Simulation summary

Calculations on neutral interstitial nitrogen in tetragonal CaPt2O4 (calcium platinum oxide) (P4_2/mmc) (28-atom cell, from the pure elements) with optB86b-vdW (remark: doubtful: it includes the strain energy of another functional's geometry) yield a formation energy of 2.20 eV.
Calculations on a (100) slab of tetragonal BaTiNiAs2 (barium titanium nickel arsenide) (I-4m2) (8.0 Å film) with DFT (r2SCAN) yield a surface energy of 1.06 J/m².
Calculations on cubic Zr6InAl intermetallic (Pm-3) with hybrid DFT (HSE06) yield a density of states within about 0.4 eV of the Fermi level of 0.865 states/eV per atom.
With DFT (PBEsol), we obtain for cubic Sb5Se8 (F-43m) (remark: without LO-TO splitting) a highest zone-center phonon frequency of 192 cm⁻¹.
With DFT (PBEsol), we obtain for a (110) slab of tetragonal Ru2PtNiAl4 intermetallic (P4/mmm) (4.3 Å film) a work function of 4.90 eV.
With DFT (PBEsol), we obtain for a lead substitutional on copper in orthorhombic CZSiS (Pmn2_1) (1 in 8) (remark: doubtful) a net spin moment of the cell of 0.226 μB and a largest spin moment on one atom of 0.030 μB.
Calculations on the (110) surface of HfZrAg (P4/mmm) (9.0 Å film) with r²SCAN+SOC yield a work function of 3.81 eV.
With DFT (LDA), we obtain for a neutral indium vacancy (site 6 of 7) in monoclinic In7As3Sb4 (Cm) (42-atom cell) (remark: doubtful) a net spin moment of the cell of 0.000 μB and a largest spin moment on one atom of 0.000 μB.
With evGW0@r²SCAN, we obtain for a cadmium substitutional on zinc in monoclinic CaZnTeO5 (C2/c) (1 in 4) a calculated widest gap near the Fermi level of 4.365 eV and a calculated gap between filled and empty levels of 4.365 eV.
Calculations on neutral interstitial hydrogen in hexagonal Co3Ni intermetallic (P6_3/mmc) (24-atom cell) with DFT (r2SCAN) yield a largest shift of a host atom of 0.042 Å.
With DFT (PBEsol), we obtain for a (110) slab of monoclinic Pd3Ni2 intermetallic (C2/c) (8.2 Å film) a net magnetic moment of 0.53 μB per atom.
With DFT (LDA), we obtain for a neutral aluminum vacancy (next to 8 Al, 2 Cu and 2 Ti) in tetragonal TiAgCuAl9 intermetallic (P4mm) (24-atom cell, from the pure elements) (remark: doubtful: it includes the strain energy of another functional's geometry) a formation energy of 1.35 eV.
With rMS-RPBEl, we obtain for Gd substituting for Mo in alpha-MoB2 (P6/mmm) (1 in 8) a substitution energy of -1.07 eV.
With PET-MAD-S 1.6 (machine-learned potential), we obtain for trigonal Mg4Rh2Ag3 intermetallic (P-3m1) a lowest optical phonon at the zone centre (negative if imaginary) of 75.05 cm⁻¹.
With DFT (PBEsol), we obtain for neutral antisite indium on the iridium sublattice (9-fold site) in tetragonal Ir5In2Sn5 intermetallic (I4mm) (36-atom cell, from the pure elements) a formation energy of 2.24 eV.
With hybrid DFT (HSE06), we obtain for a (100) slab of monoclinic Co2PtNi3Al6 intermetallic (P2/m) (18.3 Å film) a density of states within about 0.2 eV of the Fermi level of 0.264 states/eV per atom, a spin polarisation near the Fermi level of 4.18 % and a largest spin moment on one atom of 1.728 μB.